Computed values

Calculations on Na2ZnSnO4 [P2/m] with r2SCAN+rVV10 yield a K_0 of 115 GPa.
Calculations on Si2TeSe [Pm] with PBEsol yield a K_0 of 46 GPa.